Simulation summary

## rock salt ZnO with Li on 4.17% of the cation sites and Al on 4.17% of the cation sites, stress-free, one quasi-random Zn44Li2Al2O48 cell
r2SCAN+rVV10 results
effective coordination number of Zn: 5.9
mean bond length of Zn: 2.120 Å
effective coordination number of Al: 6.0
mean bond length of Al: 1.947 Å
effective coordination number of Li: 6.0
mean bond length of Li: 2.165 Å

## zinc blende ZnO with Li on 25% of the cation sites and B on 25% of the cation sites, stress-free, one quasi-random Zn24Li12B12O48 cell
r2SCAN+rVV10 results
effective coordination number of Zn: 3.8
mean bond length of Zn: 1.955 Å
effective coordination number of B: 3.3
mean bond length of B: 1.422 Å
effective coordination number of Li: 3.5
mean bond length of Li: 1.912 Å